Relaxed structures from a DFT study of a regular C-O bond near the interface of SiO2 on 4H-SiC(1-100)

They can include metastable forms and reference structures, such as a clean host or a free molecule. Learned potentials proposed many of the starting structures, and made any amorphous part.

A reaction's end (C80H6O69Si112), relaxed in r2SCAN:
267
Lattice="12.3112 0 0 0 10.0772 0 -0.1149 0.7693 25.09" pbc="T T T"
Si 7.631 5.17 0.184
Si 4.539 5.282 0.169
C 7.769 7.074 0.203
C 1.5 7.185 0.234
C 4.615 7.196 0.15
H 3.045 10.033 0.17
Si 10.76 5.147 0.344
Si 1.489 5.295 0.308
C 10.752 7.039 0.367
Si 6.106 2.696 1.134
Si 3.038 2.786 1.117
C 9.163 4.544 1.123
C 6.084 4.58 1.05
Si 3.066 7.766 1.126
Si 6.172 7.776 1.051
Si -0.006 2.654 1.154
Si 9.195 2.7 1.221
C 0 4.54 1.17
C 3.045 4.68 1.179
Si 9.223 7.762 1.194
Si 12.291 7.764 1.178
C 3.053 9.634 1.194
C 12.244 9.642 1.189
C 6.177 9.659 1.156
C 9.202 9.657 1.175
Si 1.508 0.198 2.037
Si 4.602 0.207 2.018
C 1.538 2.091 2.026
C 4.561 2.106 2
Si 7.675 0.193 2.085
Si 10.733 0.19 2.091
C 7.644 2.09 2.063
C 10.753 2.085 2.067
Si 6.119 5.221 2.872
Si 9.19 5.216 2.911
Si 12.293 5.205 2.944
Si 3.055 5.254 2.943
C 3.063 7.142 2.915
C 6.157 7.121 2.851
C 9.217 7.112 2.945
C 12.295 7.106 2.939
Si 1.522 2.71 3.812
Si 4.58 2.713 3.794
Si 7.661 2.709 3.824
Si 10.751 2.707 3.83
C 1.521 4.6 3.838
C 4.594 4.604 3.802
C 7.654 4.598 3.797
C 10.737 4.594 3.812
Si 7.673 7.739 3.808
Si 10.757 7.736 3.833
Si 1.522 7.751 3.82
Si 4.612 7.756 3.78
C 1.509 9.639 3.818
C 4.604 9.645 3.801
C 7.678 9.627 3.842
C 10.745 9.625 3.849
Si -0.022 0.188 4.719
Si 3.056 0.188 4.695
Si 6.133 0.19 4.704
Si 9.213 0.185 4.73
C -0.021 2.085 4.707
C 3.053 2.084 4.696
C 6.121 2.084 4.686
C 9.21 2.083 4.713
Si 1.513 5.229 5.613
Si 4.596 5.23 5.58
Si 7.667 5.229 5.582
Si 10.745 5.228 5.593
C 1.519 7.124 5.605
C 4.605 7.127 5.569
C 7.676 7.121 5.586
C 10.754 7.119 5.606
Si -0.028 2.71 6.481
Si 3.049 2.708 6.468
Si 6.131 2.707 6.454
Si 9.217 2.708 6.487
C 3.059 4.599 6.492
C 6.128 4.595 6.461
C 9.212 4.598 6.479
C 12.276 4.599 6.495
Si -0.024 7.745 6.501
Si 3.065 7.745 6.48
Si 6.141 7.748 6.47
Si 9.215 7.746 6.488
C -0.024 9.633 6.495
C 3.053 9.634 6.476
C 6.138 9.635 6.476
C 9.22 9.634 6.501
C 4.596 2.081 7.322
C 7.671 2.083 7.347
C 1.504 2.083 7.356
C 10.757 2.091 7.394
Si 1.512 10.265 7.374
Si 4.596 10.262 7.351
Si 7.678 10.266 7.368
Si 10.758 10.268 7.395
Si 6.129 5.227 8.231
C 6.15 7.119 8.241
Si 3.06 5.225 8.28
Si 9.216 5.231 8.261
Si 12.268 5.228 8.281
C -0.032 7.121 8.288
C 3.066 7.12 8.269
C 9.218 7.124 8.267
Si 1.494 2.7 9.127
Si 4.601 2.707 9.075
Si 7.671 2.71 9.114
C 7.663 4.598 9.095
Si 4.627 7.734 9.14
Si 7.682 7.75 9.15
C 4.603 9.618 9.118
C 7.687 9.635 9.142
Si 10.759 2.715 9.185
C 1.495 4.591 9.151
C 4.615 4.596 9.165
C 10.734 4.607 9.211
Si 1.518 7.745 9.157
Si 10.737 7.75 9.187
C 1.506 9.632 9.157
C 10.763 9.639 9.177
C 3.062 2.05 9.909
C 6.119 2.072 9.951
C 9.201 2.08 10.015
Si 3.068 10.23 10.006
Si 6.136 10.265 9.991
Si 9.222 10.274 10.048
C -0.008 2.099 10.109
Si -0.018 10.272 10.09
Si 7.654 5.238 10.843
Si 1.49 5.237 10.921
C 1.521 7.129 10.938
C 4.668 7.115 10.928
C 7.686 7.136 10.936
Si 4.655 5.223 10.979
Si 10.726 5.259 11.021
C 10.717 7.152 11
Si 3.051 2.703 11.605
Si 6.083 2.679 11.702
C 3.042 4.591 11.745
Si 9.213 2.688 11.784
C 9.127 4.564 11.773
Si 3.115 7.7 11.778
Si -0.027 7.762 11.824
Si 6.177 7.802 11.828
C 3.082 9.572 11.79
C 6.145 9.675 11.758
C 9.225 9.694 11.841
Si -0.007 2.756 11.928
C -0.039 4.649 11.933
C 6.215 4.552 11.855
Si 9.178 7.817 11.881
C -0.017 9.628 11.895
C 1.63 2.052 12.639
C 4.538 2.091 12.575
C 7.612 2.116 12.627
Si 4.601 10.278 12.647
C 10.733 2.092 12.704
Si 1.578 10.223 12.689
Si 7.653 10.328 12.674
Si 10.76 10.297 12.802
O 8.706 4.942 13.148
O 3.284 6.93 13.235
O 12.236 7.095 13.327
Si 7.161 4.449 13.524
Si 2.996 5.336 13.454
O 6.376 7.491 13.457
O 8.966 7.563 13.515
Si 0.082 5.495 13.628
H 10.644 2.503 13.718
O 2.177 2.552 13.912
O 7.313 2.834 13.88
Si 3.817 2.786 14.109
H 4.634 9.827 14.054
O 1.57 5.242 14.202
O 1.745 9.7 14.212
O 7.603 9.719 14.19
O 4.031 4.415 14.319
Si 7.643 8.089 14.34
O 10.796 9.848 14.383
O 11.381 5.051 14.809
H 12.21 1.81 14.933
O 6.663 5.117 14.874
H 0.621 1.958 14.997
O 4.223 2.08 15.478
Si 1.747 9.012 15.668
O 2.76 7.739 15.759
O 7.61 7.81 15.934
Si 11.141 9.42 15.917
O 0.216 8.573 15.978
Si 11.287 4.681 16.384
Si 6.096 5.168 16.386
O 5.061 6.417 16.434
O 10.903 3.114 16.535
O 9.925 8.615 16.578
O 2.276 10.121 16.741
Si 3.973 7.526 16.83
O 11.361 0.602 16.895
Si 4.178 2.837 16.912
O 5.449 3.805 16.968
O 2.903 3.82 17.069
O 0.411 4.911 17.143
O 10.092 5.502 17.08
O 4.611 9.027 17.086
Si 8.476 8.344 17.24
O 7.394 5.264 17.298
Si 11.611 2.036 17.515
O 0.867 2.399 17.701
Si 3.58 10.153 17.717
Si 1.488 3.893 17.83
O 4.168 1.574 17.931
Si 8.778 5.545 18.03
O 7.774 9.651 17.953
O 3.259 7.095 18.225
O 8.633 7.152 18.364
O 11.002 2.179 18.994
O 8.905 4.376 19.169
O 3.173 9.594 19.184
O 1.779 4.291 19.368
Si 8.024 10.215 19.491
Si 3.335 8.017 19.559
O 9.597 9.799 19.612
O 7.898 1.797 19.778
O 4.821 7.791 20.144
Si 8.559 3.257 20.33
O 11.699 8.169 20.346
O 2.09 7.607 20.477
O 7.017 9.329 20.465
Si 11.263 2.174 20.59
Si 10.67 9.38 20.743
Si 1.199 4.335 20.877
O 0.391 5.74 21.05
O 11.526 0.647 21.074
O 0.188 3.089 21.073
Si 0.612 7.348 21.069
Si 6.116 8.081 21.061
O 9.883 2.8 21.157
O 6.939 6.689 21.232
O 7.76 4.188 21.433
O 2.447 4.155 21.932
O 9.665 8.974 21.934
Si 7.795 5.654 22.158
O 9.241 6.423 22.35
O 5.499 8.351 22.526
O 0.619 7.898 22.576
Si 9.375 7.892 23.064
O 2.941 8.964 23.108
Si 2.751 4.512 23.482
Si 1.411 8.793 23.642
Si 4.479 8.933 23.61
O 4.102 5.423 23.747
O 7.305 5.478 23.709
O 0.777 10.308 23.682
O 4.966 10.5 23.738
O 7.651 0.902 23.854
O 10.501 0.873 23.885
O 1.464 5.424 23.898
O 8 8.246 23.901
H 10.704 5.496 24.025
O 10.654 8.131 24.039
Si 11.99 1.041 24.56
Si 6.176 1.121 24.551
Si 9.076 1.208 24.595
O 2.866 3.265 24.559
O 5.967 2.731 24.743
O -0.085 2.66 24.762
O 9.087 2.831 24.809

A reaction's end (C80H6O69Si112), relaxed in r2SCAN:
267
Lattice="12.3112 0 0 0 10.0772 0 -0.1149 0.7693 25.09" pbc="T T T"
Si 7.605 5.163 0.178
Si 4.51 5.278 0.178
C 7.742 7.069 0.198
C 1.467 7.174 0.234
C 4.584 7.191 0.154
H 3.009 10.025 0.173
Si 10.726 5.137 0.35
Si 1.458 5.283 0.307
C 10.723 7.03 0.375
C 6.056 4.574 1.048
Si 6.071 2.69 1.136
Si 3.005 2.778 1.121
C 9.128 4.536 1.126
Si 3.031 7.758 1.128
Si 6.141 7.771 1.05
Si 12.271 2.643 1.156
Si 9.159 2.692 1.226
C 12.278 4.529 1.17
C 3.012 4.672 1.182
Si 9.191 7.754 1.197
Si 12.26 7.753 1.186
C 3.017 9.626 1.196
C 9.166 9.648 1.179
C 12.209 9.631 1.192
C 6.142 9.653 1.158
Si 1.473 0.189 2.041
Si 4.566 0.199 2.021
C 1.504 2.082 2.028
C 4.527 2.098 2.004
Si 7.637 0.185 2.09
Si 10.697 0.18 2.095
C 7.605 2.082 2.066
C 10.718 2.075 2.07
C 6.12 7.112 2.85
Si 3.017 5.245 2.946
Si 6.083 5.213 2.872
Si 9.151 5.206 2.915
Si 12.255 5.194 2.947
C 3.025 7.133 2.916
C 9.178 7.103 2.947
C 12.259 7.095 2.944
Si 1.485 2.7 3.815
Si 4.54 2.704 3.799
Si 7.616 2.7 3.827
Si 10.712 2.696 3.833
C 1.483 4.589 3.84
C 4.556 4.595 3.803
C 7.613 4.588 3.799
C 10.698 4.584 3.814
Si 1.485 7.74 3.825
Si 4.573 7.747 3.782
Si 7.632 7.73 3.811
Si 10.717 7.725 3.837
C 1.471 9.629 3.821
C 4.564 9.635 3.803
C 7.635 9.618 3.845
C 10.705 9.615 3.853
Si 3.017 0.177 4.7
Si 6.09 0.18 4.71
Si 9.169 0.174 4.731
Si 12.25 0.177 4.721
C 3.014 2.074 4.701
C 6.077 2.074 4.696
C 9.163 2.072 4.709
C 12.253 2.074 4.708
Si 1.471 5.218 5.616
Si 4.552 5.22 5.583
Si 7.619 5.218 5.584
Si 10.7 5.216 5.595
C 1.478 7.113 5.608
C 4.563 7.116 5.57
C 7.628 7.111 5.589
C 10.709 7.108 5.609
Si 3.006 2.697 6.476
Si 6.078 2.696 6.469
Si 9.162 2.697 6.48
Si 12.242 2.697 6.484
C 3.016 4.588 6.495
C 6.08 4.584 6.467
C 9.162 4.587 6.477
C 12.232 4.587 6.495
Si 3.024 7.734 6.484
Si 6.094 7.737 6.477
Si 9.167 7.734 6.489
Si 12.244 7.734 6.501
C 3.011 9.622 6.48
C 6.09 9.625 6.484
C 9.17 9.622 6.501
C 12.245 9.622 6.496
C 4.541 2.07 7.35
C 1.466 2.071 7.366
C 7.619 2.071 7.355
C 10.7 2.077 7.368
Si 1.472 10.254 7.377
Si 4.548 10.252 7.364
Si 7.629 10.254 7.375
Si 10.709 10.256 7.387
Si 6.077 5.215 8.239
Si 3.014 5.213 8.285
Si 9.161 5.219 8.258
Si 12.222 5.214 8.28
C 3.025 7.108 8.272
C 6.1 7.108 8.25
C 9.165 7.111 8.267
C 12.235 7.109 8.285
Si 1.451 2.684 9.143
Si 4.532 2.695 9.115
Si 7.611 2.697 9.125
Si 10.69 2.702 9.145
C 7.61 4.585 9.1
C 4.552 9.608 9.132
C 1.449 4.575 9.15
C 4.565 4.585 9.176
C 10.679 4.594 9.196
Si 1.477 7.733 9.152
Si 4.58 7.723 9.157
Si 7.631 7.738 9.157
Si 10.69 7.735 9.179
C 1.465 9.621 9.157
C 7.634 9.624 9.151
C 10.709 9.621 9.165
C 3.005 2.048 9.997
C 6.058 2.059 9.976
C 9.149 2.07 10.006
C 12.214 2.081 10.036
Si 3.019 10.227 10.026
Si 6.082 10.252 10.008
Si 9.176 10.263 10.042
Si 12.238 10.255 10.067
Si 7.603 5.223 10.849
Si 1.446 5.217 10.918
C 1.484 7.111 10.924
C 7.64 7.122 10.944
Si 4.606 5.205 10.991
Si 10.672 5.243 11.005
C 4.624 7.103 10.954
C 10.674 7.133 10.989
Si 2.969 2.687 11.748
Si 6.023 2.665 11.729
Si 9.163 2.672 11.778
Si 12.207 2.714 11.824
C 2.996 4.572 11.751
C 9.079 4.552 11.775
Si 3.061 7.688 11.789
Si 12.249 7.739 11.802
C 3.034 9.567 11.806
C 6.093 9.664 11.782
C 9.185 9.678 11.833
C 6.168 4.538 11.868
C 12.21 4.619 11.906
Si 6.141 7.789 11.855
Si 9.144 7.804 11.868
C 12.247 9.596 11.868
C 1.431 2.013 12.556
C 7.571 2.104 12.614
C 4.494 2.087 12.693
C 10.682 2.062 12.687
Si 1.509 10.226 12.667
Si 4.549 10.266 12.686
Si 7.617 10.322 12.665
Si 10.732 10.267 12.787
O 8.664 4.955 13.15
O 3.191 6.908 13.246
O -0.06 7.067 13.303
Si 2.961 5.299 13.445
Si 7.129 4.435 13.531
O 6.383 7.491 13.49
O 8.973 7.565 13.508
H 1.44 2.366 13.589
Si 0.052 5.465 13.602
H 10.659 2.485 13.701
O 7.321 2.823 13.869
H 4.578 9.78 14.087
O 1.528 5.107 14.162
O 1.709 9.689 14.198
O 7.599 9.733 14.188
O 4.009 4.425 14.312
Si 7.667 8.107 14.342
Si 4.099 2.78 14.371
O 10.862 9.793 14.362
O 2.646 2.306 14.949
O 6.54 5.038 14.876
O 11.394 5.14 14.857
H 2.565 1.509 15.497
O 5.065 2.418 15.605
Si 1.851 8.979 15.637
O 2.918 7.751 15.753
O 7.722 7.862 15.938
Si 11.273 9.422 15.893
O 0.332 8.525 16.007
Si 11.53 4.736 16.42
O 11.165 3.161 16.502
Si 6.318 5.218 16.465
O 5.28 6.474 16.556
O 2.468 10.17 16.612
O 11.66 0.667 16.721
O 10.038 8.732 16.653
Si 4.117 7.538 16.855
O 0.722 4.927 17.042
O 7.832 5.302 16.957
Si 4.583 2.953 17.071
O 4.748 9.04 17.108
O 3.236 3.854 17.177
O 10.461 5.543 17.317
Si 8.572 8.389 17.251
O 5.751 4.012 17.412
Si 11.859 2.056 17.454
O 1.114 2.423 17.666
Si 3.722 10.184 17.685
Si 1.754 3.913 17.802
O 4.367 1.574 17.913
Si 8.998 5.578 18.008
O 7.814 9.659 17.973
O 3.328 7.123 18.214
O 8.735 7.17 18.35
O 11.192 2.109 18.914
O 8.904 4.396 19.13
O 3.195 9.636 19.115
O 1.911 4.317 19.36
Si 3.357 8.066 19.537
Si 8.047 10.233 19.507
O 9.625 9.84 19.631
O 7.911 1.817 19.771
O 4.831 7.86 20.153
Si 8.594 3.276 20.295
O 11.706 8.179 20.332
O 2.096 7.678 20.438
Si 11.349 2.168 20.522
O 7.045 9.346 20.488
Si 1.267 4.349 20.839
Si 10.697 9.398 20.754
O 9.96 2.815 21.037
O 0.258 3.097 21.009
O 0.448 5.751 20.992
Si 0.631 7.362 21.04
O 11.569 0.656 21.076
Si 6.128 8.103 21.08
O 6.934 6.695 21.231
O 7.817 4.196 21.422
O 2.475 4.162 21.934
O 9.691 8.986 21.942
Si 7.805 5.662 22.151
O 9.243 6.44 22.34
O 5.499 8.353 22.545
O 0.619 7.882 22.558
Si 9.379 7.902 23.066
O 2.919 8.956 23.11
Si 2.739 4.508 23.49
Si 1.386 8.781 23.641
Si 4.456 8.927 23.616
O 7.305 5.473 23.697
O 0.743 10.292 23.683
O 4.932 10.498 23.74
O 4.085 5.423 23.756
O 7.617 0.895 23.857
O 10.466 0.864 23.89
O 1.442 5.411 23.897
O 8 8.247 23.899
H 10.665 5.491 24.029
O 10.654 8.126 24.048
Si 11.957 1.027 24.563
Si 6.142 1.117 24.554
Si 9.041 1.2 24.601
O 2.845 3.258 24.562
O 5.933 2.727 24.744
O 12.194 2.647 24.765
O 9.051 2.822 24.813

A reaction's end (C80H6O69Si112), relaxed in HSE06:
267
Lattice="12.3112 0 0 0 10.0772 0 -0.1149 0.7693 25.09" pbc="T T T"
Si 7.63 5.168 0.196
Si 4.535 5.28 0.182
C 7.772 7.072 0.209
C 4.617 7.194 0.163
H 3.045 10.028 0.184
Si 1.488 5.294 0.325
C 1.5 7.183 0.25
Si 10.757 5.145 0.364
C 10.75 7.037 0.375
Si 6.105 2.692 1.148
Si 3.036 2.785 1.127
C 9.159 4.541 1.138
C 6.082 4.577 1.061
Si 3.067 7.762 1.139
Si 6.175 7.771 1.063
Si 12.304 2.648 1.169
Si 9.194 2.696 1.237
C -0.002 4.535 1.184
C 3.043 4.678 1.192
Si 9.223 7.756 1.209
Si 12.289 7.759 1.192
C 3.053 9.63 1.208
C 12.244 9.638 1.207
C 6.177 9.655 1.173
C 9.201 9.652 1.194
Si 1.509 0.194 2.05
Si 4.602 0.203 2.03
C 1.539 2.087 2.036
C 4.559 2.102 2.009
Si 7.674 0.19 2.1
Si 10.732 0.186 2.105
C 7.642 2.086 2.075
C 10.752 2.08 2.079
Si 6.118 5.217 2.88
Si 9.188 5.212 2.921
C 3.063 7.138 2.925
C 6.157 7.116 2.86
C 12.294 7.101 2.949
Si 12.291 5.2 2.954
Si 3.054 5.251 2.954
C 9.217 7.107 2.956
Si 1.522 2.706 3.817
Si 4.578 2.709 3.799
Si 7.66 2.706 3.832
Si 10.75 2.703 3.837
C 1.52 4.596 3.845
C 4.593 4.6 3.808
C 7.652 4.594 3.804
C 10.735 4.591 3.819
Si 1.521 7.747 3.828
Si 7.672 7.735 3.816
Si 10.756 7.731 3.841
Si 4.612 7.752 3.787
C 1.508 9.634 3.826
C 4.603 9.64 3.809
C 7.677 9.623 3.852
C 10.745 9.62 3.859
Si 3.055 0.184 4.7
Si 6.132 0.187 4.708
Si 9.212 0.181 4.736
Si 12.288 0.184 4.724
C -0.021 2.081 4.709
C 3.052 2.08 4.698
C 6.12 2.08 4.688
C 9.209 2.079 4.716
Si 1.512 5.226 5.617
Si 4.594 5.227 5.583
Si 7.666 5.226 5.585
Si 10.743 5.225 5.596
C 1.518 7.12 5.609
C 4.604 7.123 5.573
C 7.675 7.117 5.591
C 10.753 7.115 5.611
Si -0.029 2.706 6.48
Si 3.048 2.705 6.467
Si 6.13 2.704 6.452
Si 9.216 2.705 6.487
C 3.058 4.596 6.493
C 6.126 4.592 6.461
C 9.211 4.594 6.479
C 12.274 4.596 6.496
Si -0.025 7.741 6.503
Si 3.064 7.741 6.481
Si 6.139 7.745 6.471
Si 9.214 7.743 6.489
C -0.025 9.629 6.497
C 3.052 9.63 6.477
C 6.138 9.632 6.478
C 9.22 9.631 6.503
C 4.594 2.077 7.317
C 7.67 2.079 7.342
Si 4.595 10.26 7.348
C 1.502 2.079 7.351
C 10.757 2.087 7.39
Si 1.511 10.262 7.372
Si 7.678 10.263 7.365
Si 10.757 10.266 7.393
Si 6.128 5.225 8.226
C 6.149 7.116 8.239
Si 3.058 5.223 8.278
Si 9.215 5.228 8.257
Si 12.266 5.225 8.278
C -0.034 7.118 8.286
C 3.065 7.117 8.267
C 9.217 7.12 8.264
Si 1.492 2.696 9.118
Si 4.6 2.705 9.066
Si 7.67 2.708 9.105
C 1.493 4.587 9.144
C 7.662 4.595 9.086
Si 4.626 7.731 9.135
Si 7.68 7.748 9.143
C 4.602 9.615 9.111
C 7.687 9.633 9.135
Si 10.758 2.712 9.177
C 4.614 4.594 9.158
C 10.733 4.604 9.206
Si 1.517 7.742 9.151
Si 10.736 7.747 9.182
C 1.505 9.629 9.152
C 10.763 9.636 9.172
C 3.061 2.046 9.895
C 6.118 2.069 9.937
C 9.199 2.078 10.003
Si 3.067 10.227 9.997
Si 6.135 10.264 9.978
Si 9.222 10.273 10.037
C -0.008 2.095 10.099
Si -0.019 10.268 10.083
Si 7.653 5.236 10.831
Si 1.484 5.234 10.911
C 1.519 7.126 10.929
C 4.669 7.113 10.919
C 7.685 7.134 10.926
Si 4.654 5.22 10.967
Si 10.721 5.256 11.013
C 10.713 7.15 10.99
Si 3.049 2.701 11.588
Si 6.082 2.677 11.684
C 3.039 4.588 11.727
C 6.145 9.678 11.742
Si 9.211 2.686 11.769
C 6.214 4.549 11.837
C 9.122 4.565 11.77
Si 3.114 7.696 11.764
Si -0.03 7.757 11.812
Si 6.179 7.806 11.816
C 3.082 9.569 11.777
C 9.226 9.696 11.828
Si -0.006 2.75 11.912
C -0.042 4.645 11.922
Si 9.174 7.82 11.867
C -0.016 9.625 11.886
C 1.633 2.052 12.628
C 4.535 2.094 12.558
C 7.611 2.122 12.614
Si 4.601 10.282 12.629
C 10.734 2.09 12.687
Si 1.58 10.222 12.678
Si 7.652 10.333 12.653
Si 10.76 10.296 12.79
O 8.699 4.94 13.124
O 3.281 6.925 13.216
O 12.228 7.089 13.31
Si 2.99 5.335 13.431
O 6.379 7.507 13.444
Si 7.158 4.446 13.5
O 8.961 7.57 13.497
Si 0.079 5.494 13.617
H 10.648 2.499 13.701
O 2.172 2.554 13.882
O 7.318 2.833 13.851
H 4.641 9.839 14.036
Si 3.807 2.792 14.089
O 1.568 5.244 14.179
O 1.757 9.704 14.201
O 7.603 9.731 14.168
O 4.019 4.416 14.299
Si 7.645 8.105 14.321
O 10.798 9.854 14.373
O 6.637 5.113 14.839
O 11.395 5.057 14.812
H 12.207 1.825 14.919
H 0.621 1.966 14.973
O 4.212 2.096 15.462
Si 1.759 9.019 15.659
O 2.768 7.744 15.757
O 7.622 7.836 15.915
Si 11.148 9.432 15.906
O 0.226 8.592 15.967
Si 11.309 4.685 16.387
Si 6.101 5.167 16.36
O 5.069 6.416 16.434
O 10.922 3.121 16.533
O 9.935 8.632 16.577
O 2.297 10.121 16.73
Si 3.981 7.527 16.824
O 11.37 0.615 16.877
Si 4.191 2.839 16.901
O 5.46 3.807 16.951
O 2.919 3.814 17.093
O 0.431 4.908 17.144
O 10.12 5.499 17.097
O 4.625 9.023 17.072
O 7.422 5.258 17.235
Si 8.484 8.354 17.228
Si 11.623 2.041 17.511
O 0.876 2.401 17.703
Si 3.603 10.152 17.7
Si 1.5 3.89 17.84
O 4.201 1.567 17.906
Si 8.781 5.542 18.007
O 7.785 9.652 17.959
O 3.27 7.106 18.222
O 8.628 7.147 18.335
O 11.013 2.174 18.988
O 8.871 4.379 19.151
O 3.198 9.605 19.17
O 1.78 4.287 19.378
Si 8.015 10.217 19.497
Si 3.34 8.031 19.552
O 9.582 9.802 19.641
O 7.885 1.8 19.78
O 4.813 7.791 20.155
Si 8.541 3.267 20.32
O 11.699 8.192 20.369
O 2.083 7.644 20.459
O 7.003 9.333 20.463
Si 11.255 2.19 20.584
Si 10.663 9.394 20.766
Si 1.197 4.346 20.884
O 0.408 5.761 21.045
O 11.506 0.668 21.086
O 9.873 2.822 21.132
O 0.171 3.111 21.071
Si 0.619 7.368 21.072
Si 6.106 8.089 21.07
O 6.929 6.7 21.253
O 7.753 4.202 21.427
O 2.433 4.159 21.949
O 9.67 8.974 21.96
Si 7.786 5.659 22.168
O 9.23 6.427 22.362
O 5.489 8.368 22.53
O 0.639 7.9 22.584
Si 9.372 7.888 23.082
O 2.941 8.982 23.138
Si 2.744 4.515 23.498
Si 4.479 8.941 23.627
O 7.307 5.477 23.721
Si 1.413 8.796 23.66
O 0.768 10.303 23.702
O 4.093 5.424 23.763
O 4.972 10.502 23.759
O 7.653 0.901 23.88
O 10.498 0.869 23.914
O 1.461 5.424 23.918
O 8.003 8.238 23.927
H 10.694 5.498 24.044
O 10.647 8.112 24.061
Si 11.987 1.037 24.582
Si 6.18 1.12 24.572
Si 9.075 1.207 24.62
O 2.863 3.269 24.572
O -0.088 2.653 24.782
O 5.968 2.727 24.761
O 9.087 2.827 24.828
